DFT results

Task: estimate the PET-MAD-S 1.6 (machine-learned potential) result for a neutral carbon self-interstitial (C_i) in CSi3 [No. 156] (36-atom cell, Si-rich).
Answer: E_form -0.07 eV

Task: estimate the revTPSS result for the (010) face of GeSi2N4 [No. 11] (7.4 Å film).
Answer: ionisation energy 5.84 eV

Task: estimate the DFT-PBEsol result for cadmium incorporated on the aluminum sublattice (CdAl) (site 1 of 7) in InAl7N8 [No. 156] (14.3% Cd).
Answer: lattice parameter a 3.175 Å, c-axis length 21.25 Å, mean dopant-site bond length (CN = 4) 2.182 Å and volume change per atom 4.956 %

Q: What does PET-OMat-S+D3(BJ) (machine-learned potential) give for HfZrS3Se [Cm]?
A: The volume is 22.4 A^3/atom.

Q: What does DFT-PBE give for α-Al2O3?
A: The calculated VBM–CBM gap is 6.42 eV.
Experiment gives it a band gap of 9.0 eV (α (corundum), approximate value).

Task: estimate the DFT-HSE06 result for a (001) film of ZnWO4 (about 7 Å thick).
Answer: E_vac − E_CBM 5.30 eV

Q: What does DFT-PBEsol give for SnGeO4 [No. 65]?
A: The formation energy per atom is -1.74 eV/atom.

Task: estimate the DFT (LDA) result for tellurium incorporated on the chlorine sublattice (TeCl) in Cs2ReCl6 [No. 225] (1 in 24).
Answer: total magnetization of the cell 10.94 μ_B and highest spin moment of any atom 2.147 μ_B

Task: estimate the revPBE result for the (110) surface of PtNiSi2 [P4mm] (9.2 Å film) (remark: doubtful: it includes the strain energy of another functional's geometry).
Answer: E_surf 0.66 J/m²

Task: estimate the DFT-PBE result for the (10-10) face of 2H-AlP (13.4 Å film).
Answer: ionisation energy 5.68 eV

Task: estimate the DFT-PBEsol result for SnGeSi2C4 [No. 6].
Answer: volume 12.1 A^3/atom

Q: What does DFT-PBEsol give for the (010) surface of Ba2LaNbO6 [C2/m] (9.1 Å film)?
A: The ionisation energy is 5.04 eV.